Simulation summary

Cd2OS [#122] was studied in r2SCAN, where its unit-cell parameter a equals 5.493 Å, its cell length c equals 10.85 Å, its crystal density equals 5.539 g/cm³, its mean nearest-neighbour distance equals 2.298 Å and its avg. distance from S to its 4 NNs equals 2.543 Å.
Within LDA, ordered PdGeSe0.25S0.75 [#1] (remark: doubtful: it includes the strain energy of another functional's geometry) is found to have a ΔE_mix vs. Pca21 PdGeS and Pca21 PdGeSe of 9.441 meV/atom.
Within LDA+U, a N-on-O substitution (site 5 of 5) in U3H2O10 [#2] (1 in 20) is found to have a total spin magnetic moment of the cell of 1 μ_B and a largest single-site spin moment (m_max) of 0.340 μ_B.
A Nb-on-W substitution (next to 3 Se and 3 Te) in TaW3Se6Te2 [#187] (1 in 9) was studied in optB88-vdW (remark: doubtful: it includes the strain energy of another functional's geometry), where its substitutional energy equals -1.10 eV.
Within r²SCAN+rVV10, a (010)-oriented Hf2NiGeSi surface [#12] (7.7 Å film) (remark: doubtful: it includes the strain energy of another functional's geometry) is found to have a surface formation energy of 2.63 J/m2.
Within TASK, a (001)-oriented scandium monosilicide surface [#62] (5.3 Å film) is found to have a work function Φ of 3.29 eV.
Mg3RuPd2InGe2 [#38] was studied in HSE06, where its calculated band gap equals 0.00 eV.
The (110) surface of WRu3CoSi5 [P4mm] (8.2 Å film) was studied in PET-OMat-S (machine-learned potential), where its surface formation energy equals 1.27 J/m2.
a (11-20)-oriented iridium(III) fluoride surface [#167] (4.9 Å film) was studied in HISS+SOC, where its electron affinity equals 4.99 eV.
Within LDA, RbUO3 [Pm-3m] is found to have a net magnetization of 0.20 Bohr magnetons per atom.
Within HSE06, neutral H in an interstitial position in intermetallic IrCo6Ni [#187] (24-atom cell, from the pure elements) (remark: doubtful: it includes the strain energy of another functional's geometry) is found to have a formation energy of -0.86 eV.
intermetallic TiMo11 [#65] was studied in EAM (force field), where its softest optical mode frequency at q = 0 (negative if unstable) equals 137.5 cm^-1.
Li2TiN2 [P-3m1] was studied in HSE06, where its calculated smallest valence-to-conduction band gap at the same k-point equals 2.634 eV.
Within PBEsol, scandium nickel silicide (Sc2Ni2Si) [#71] is found to have a softest optical mode frequency at q = 0 (negative if unstable) of 163.4 cm^-1.
Within N12, a neutral Cu monovacancy (site 1 of 3) in intermetallic La4Cu3Bi8 [#115] (30-atom cell, from the pure elements) (remark: doubtful: it includes the strain energy of another functional's geometry) is found to have a formation energy of 0.44 eV.
Within PET-OMAD-S (machine-learned potential), Hf2Ta2C3 [C2/m] is found to have an E_form of -0.85 eV per atom.
a (100)-oriented intermetallic YIr3 surface [#12] (8.6 Å film) was studied in r2SCAN, where its work function Φ equals 4.40 eV.
Fe substituting for Co in CoCu6Al [Pmmm] (1 in 4) was studied in r2SCAN, where its unit-cell parameter a equals 3.616 Å, its b-axis lattice constant equals 3.635 Å, its cell length c equals 7.179 Å, its average nearest-neighbor distance at the 12-coordinate dopant site equals 2.551 Å and its volume change per atom equals 0.302 %.
Neutral H in an interstitial position in intermetallic Ti3AuAl2 [#123] (24-atom cell) was studied in r2SCAN, where its maximum host-atom displacement equals 0.134 Å.
Within r²SCAN0, Ba substituting for Cs (next to 6 H) in Cs3H2Br [P-3m1] (1 in 12) (remark: doubtful) is found to have a total spin magnetic moment of the cell of 0.000 μ_B and a largest single-site spin moment (m_max) of 0.000 μ_B.
Within r²SCAN+rVV10, the (010) surface of VCoGe [Pnma] (3.6 Å film) is found to have a D(E) averaged from about 0.2 eV below to about 0.2 eV above EF of 1.200 states/eV per atom.
a (010)-oriented intermetallic InAuNiSn surface [#12] (6.2 Å film) was studied in r2SCAN, where its surface formation energy equals 0.98 J/m2.
Within vdW-DF3-opt1, Ca substituting for Hg in zinc-blende HgSe [F-43m] (1 in 16) is found to have a substitutional energy of -3.08 eV.
Within r2SCAN, a neutral Ti monovacancy in ordered TiV4Ge0.5Si2.5 [#1] (32-atom cell) is found to have a mean outward displacement of first-shell atoms from the defect site of -0.118 Å and a maximum host-atom displacement of 0.379 Å.